According to GGA-PBEsol, CaPbNb<sub>2</sub>O<sub>6</sub> in Amm2, No. 38 (-4.5% strain along the [100] axis, no transverse cell relaxation) has a mean distance to the nearest neighbour of 2.082 Å, a shortest distance from Ca to its first shell of neighbours of 2.482 Å and a longest distance from Ca to its first shell of neighbours of 2.993 Å. According to GGA-PBE, Pb6OTe5 in C2/m (+2.4% biaxial strain in the (001) plane, other dimensions held) has a mean distance to the nearest neighbour of 2.924 Å, a shortest distance from O to its first shell of neighbours of 2.231 Å and a longest distance from O to its first shell of neighbours of 2.231 Å. According to r²SCAN, lutetium orthoniobate in P2/c, No. 13 (+1.5% biaxial (001) strain at constant perpendicular cell length) has a mean distance to the nearest neighbour of 1.971 Å, a shortest distance from O to its first shell of neighbours of 1.866 Å and a longest distance from O to its first shell of neighbours of 1.973 Å. According to rev-vdW-DF2, germanium(II) fluoride in Pnma, No. 62 (+3% strain along the [010] axis, no transverse cell relaxation) has a mean distance to the nearest neighbour of 1.901 Å, a shortest distance from F to its first shell of neighbours of 1.851 Å and a longest distance from F to its first shell of neighbours of 2.002 Å. According to rev-vdW-DF2, a two-dimensional crystal of GeSb<sub>2</sub>Se<sub>4</sub> (in-plane strain: +0.75%, biaxial) has a mean distance to the nearest neighbour of 2.790 Å, a height between the outermost atoms of 10.45 Å, a shortest distance from Sb to its first shell of neighbours of 2.801 Å and a longest distance from Sb to its first shell of neighbours of 3.005 Å. At the GGA-PBE level, Mg<sub>3</sub>SnO<sub>4</sub> in Cmmm, No. 65 (in the unit cell of Mg<sub>3</sub>ZnO<sub>4</sub>) shows a mean distance to the nearest neighbour of 2.060 Å and a mean distance from the Sn site to its 6 nearest neighbours of 2.296 Å. At the GGA-PBE level, MgSn2ZnO4 in Pmmm (on the lattice of MgCu2ZnO4) shows a mean distance to the nearest neighbour of 2.071 Å and a mean distance from the Sn site to its 6 nearest neighbours of 2.139 Å. At the GGA-PBE level, Ru<sub>6</sub>MoSi<sub>6</sub> in P6/mmm, No. 191 (in the unit cell of Ni<sub>6</sub>MoSi<sub>6</sub>) shows a mean distance to the nearest neighbour of 2.362 Å and a mean distance from the Ru site to its 10 nearest neighbours of 2.424 Å. At the GGA-PBE level, Ba<sub>2</sub>ScNbO<sub>6</sub> in Fm-3m, No. 225 (in the unit cell of Ba<sub>2</sub>YNbO<sub>6</sub>) shows a mean distance to the nearest neighbour of 2.255 Å and a mean distance from the Sc site to its 6 nearest neighbours of 2.205 Å. According to GGA-PBEsol, KLaCrO<sub>3</sub> in Imm2, No. 44 (in the unit cell of KYCrO<sub>3</sub>) has a mean distance to the nearest neighbour of 2.056 Å and a mean distance from the La site to its 7 nearest neighbours of 2.482 Å. According to GGA-PBEsol, NaCuHfSe<sub>3</sub> in Pnma, No. 62 (+3.6% strain along the [001] axis, no transverse cell relaxation) has a mean distance to the nearest neighbour of 2.603 Å, a shortest distance from Se to its first shell of neighbours of 2.427 Å and a longest distance from Se to its first shell of neighbours of 3.009 Å. At the r²SCAN level, InAlSb2 in Amm2 (+3% shear strain between [100] and [010]) shows a mean distance to the nearest neighbour of 2.858 Å, a shortest distance from In to its first shell of neighbours of 2.874 Å and a longest distance from In to its first shell of neighbours of 3.299 Å. According to GGA-PBE, Ta3Hf5Si8 in Pmm2 (on the lattice of Ta3Ti5Si8) has a mean distance to the nearest neighbour of 2.601 Å and a mean distance from the Hf site to its 12 nearest neighbours of 2.807 Å. At the GGA-PBE level, Re<sub>3</sub>B in Cmcm, No. 63 (-2.4% strain along the [100] axis, no transverse cell relaxation) shows a mean distance to the nearest neighbour of 2.216 Å, a shortest distance from Re to its first shell of neighbours of 2.203 Å and a longest distance from Re to its first shell of neighbours of 2.230 Å. At the GGA-PBEsol level, YbZrWO6 in P4mm (remark: doubtful) shows a mean distance to the nearest neighbour of 1.999 Å. At the GGA-PBEsol level, Al<sub>13</sub>Os<sub>4</sub> in C2/m, No. 12 (sheared by +2.4% between the [001] and [010] axes) shows a mean distance to the nearest neighbour of 2.540 Å, a shortest distance from Al to its first shell of neighbours of 2.466 Å and a longest distance from Al to its first shell of neighbours of 3.312 Å. At the GGA-PBE level, LaYLu<sub>2</sub>O<sub>6</sub> in R32, No. 155 (in the unit cell of LaYSc<sub>2</sub>O<sub>6</sub>) shows a mean distance to the nearest neighbour of 2.140 Å and a mean distance from the Lu site to its 6 nearest neighbours of 2.126 Å. According to GGA-PBEsol, a sheet of NaF2 has a mean distance to the nearest neighbour of 2.090 Å, a height between the outermost atoms of 0.000 Å, a lattice constant a of 4.086 Å, a lattice constant b of 7.725 Å and a mean distance from the Na site to its 4 nearest neighbours of 2.185 Å. According to GGA-PBEsol, Ga3P2As in P3m1 (+5.4% shear strain between [1-100] and [0001]) has a mean distance to the nearest neighbour of 2.362 Å, a shortest distance from Ga to its first shell of neighbours of 2.352 Å and a longest distance from Ga to its first shell of neighbours of 2.447 Å. According to GGA-PBEsol, Sc3AlO6 in Cm (on the lattice of Ga3AlO6) has a mean distance to the nearest neighbour of 1.943 Å and a mean distance from the Sc site to its first shell of neighbours of 2.107 Å. At the GGA-PBE level, emplectite (CuBiS<sub>2</sub>) (+3% strain along the [100] axis, no transverse cell relaxation) shows a mean distance to the nearest neighbour of 2.409 Å, a shortest distance from Bi to its first shell of neighbours of 2.618 Å and a longest distance from Bi to its first shell of neighbours of 2.717 Å. At the GGA-PBEsol level, strontium dihydride in Pnma, No. 62 (in the unit cell of BaH<sub>2</sub>) shows a mean distance to the nearest neighbour of 2.573 Å and a mean distance from the Sr site to its 9 nearest neighbours of 2.739 Å. At the GGA-PBE level, Co<sub>2</sub>NiIn in I4/mmm, No. 139 (+2.4% biaxial (001) strain at constant perpendicular cell length) shows a mean distance to the nearest neighbour of 2.681 Å, a shortest distance from Ni to its first shell of neighbours of 2.681 Å and a longest distance from Ni to its first shell of neighbours of 2.701 Å. According to GGA-PBE, Ti<sub>3</sub>VC<sub>2</sub>N<sub>2</sub> in R-3m, No. 166 (+1.6% strain along the [0001] axis, no transverse cell relaxation) has a mean distance to the nearest neighbour of 2.123 Å, a shortest distance from C to its first shell of neighbours of 2.110 Å and a longest distance from C to its first shell of neighbours of 2.129 Å.